With r²SCAN, we obtain for rhombohedral Ag$_{3}$CuS$_{2}$ [R-3m] (remark: without LO-TO splitting) a maximum zone-center phonon frequency (no LO-TO splitting) of 430 1/cm. Calculations on RbO3Cl [R3m] with GGA-PBEsol (remark: without LO-TO splitting) yield a maximum zone-center phonon frequency (no LO-TO splitting) of 899 1/cm. Calculations on trigonal AsGaIn$_{5}$P$_{5}$ [P3m1] (+2% biaxial strain parallel to (11-20), zero out-of-plane strain) with GGA-PBEsol (remark: without LO-TO splitting) yield a maximum zone-center phonon frequency (no LO-TO splitting) of 332 1/cm. Calculations on Mg2Pd3Sb [P-3m1] with PET-OMAD-S (machine-learned potential) (remark: without LO-TO splitting) yield a maximum zone-center phonon frequency (no LO-TO splitting) of 266 1/cm. With DFT-LDA, we obtain for trigonal IInO$_{6}$Ra [P312] (remark: without LO-TO splitting) a maximum zone-center phonon frequency (no LO-TO splitting) of 685 1/cm. Calculations on monoclinic H$_{2}$ILi [P2$_{1}$/m] with r2SCAN+D3(BJ) (remark: without LO-TO splitting) yield a maximum zone-center phonon frequency (no LO-TO splitting) of 4343 1/cm. Calculations on tetragonal Al$_{4}$Rh$_{3}$Ru [P4/mmm] with GGA-PBEsol (remark: without LO-TO splitting) yield a maximum zone-center phonon frequency (no LO-TO splitting) of 414 1/cm. Calculations on La2Zn2AsSbO2 [P4mm] with PET-MAD-S 1.6 (machine-learned potential) (remark: without LO-TO splitting) yield a maximum zone-center phonon frequency (no LO-TO splitting) of 396 1/cm. With MACE-MPA-0 (machine-learned potential), we obtain for rhombohedral Ti$_{2}$W$_{3}$ [R-3m] ((0001) biaxial strain, ε = +1%) (remark: without LO-TO splitting) a maximum zone-center phonon frequency (no LO-TO splitting) of 267 1/cm. Calculations on orthorhombic AuBr$_{3}$ClRb$_{2}$ [Amm2] with r²SCAN (remark: without LO-TO splitting) yield a maximum zone-center phonon frequency (no LO-TO splitting) of 232 1/cm. With r²SCAN, we obtain for trigonal CdHgMg$_{2}$Te$_{4}$ [P3m1] ((0001) biaxial strain, ε = +1%) (remark: without LO-TO splitting) a maximum zone-center phonon frequency (no LO-TO splitting) of 261 1/cm. Calculations on CsCl-type AlNi (shear strain of +4.5% between the [110] and [001] directions) with r²SCAN (remark: without LO-TO splitting) yield a maximum zone-center phonon frequency (no LO-TO splitting) of 341 1/cm. Calculations on orthorhombic ordered InAs$_{0.5}$Sb$_{0.5}$ [Pmm2] with PET-OMAD-S (machine-learned potential) (remark: without LO-TO splitting) yield a maximum zone-center phonon frequency (no LO-TO splitting) of 211 1/cm. With HSE, we obtain for cubic Hf$_{2}$MnPd [Fm-3m] (remark: without LO-TO splitting) a maximum zone-center phonon frequency (no LO-TO splitting) of 193 1/cm. Calculations on trigonal GaInN$_{6}$Sc$_{4}$ [P3m1] with r²SCAN (remark: without LO-TO splitting) yield a maximum zone-center phonon frequency (no LO-TO splitting) of 674 1/cm. Calculations on tetragonal BrNTh [P4/nmm] ((001) biaxial strain, ε = -1.5%) with r²SCAN (remark: without LO-TO splitting) yield a maximum zone-center phonon frequency (no LO-TO splitting) of 602 1/cm.